Simulation summary

| formula | case | method | remark | net Bader charge of the ruthenium atom in the ground state [e] | atoms-in-molecules (AIM) charge on Ru with the core vacancy present and its charge counted [e] |
|---|---|---|---|---|---|
| Ru(0001)-(2×2) with 0.25 ML of O in hcp sites | surface Ru atom (bonded to 9 Ru, and to O of the adsorbate; 1.2 Å below the adsorbate-free surface's top heavy atom; one of 2 alike) beside reacted MoO2Cl2 (split into ClMoO2 (on O and Ru) and Cl (on Ru)), areal coverage of 0.99 per square nanometer | r²SCAN on r²SCAN+rVV10 geometries | other products may be lower | 0.14 | -0.16 |